Simulation summary

crystal; case; method; remark; net Bader charge of the sulfur atom under attack [e]; q_Bader(leaving S) [e]; q_Bader(O of the molecule) [e]; q_Bader(transferred H) [e]
GeS2 in the amorphous state; reaction S-S + CH3OH → S-OCH3 + H-S of one molecule with one S-S bond, at one 2.06 Å bond picked for a low transition state, with the attacked S bonded to 1 S and 1 Ge, and the leaving S to 1 S and 1 Ge at an angle of 100° to the bond, at the transition state; r2SCAN+rVV10; "a learned potential made the glass; other bonds change too; the highest of 2 saddles; a higher saddle may lie on the way"; -0.30; -0.24; -1.18; 0.35